Simulation summary

LiCoS2 (space group P-3m1) was studied in r²SCAN, where its energy separation ΔE to the next valence band equals 0.12 eV.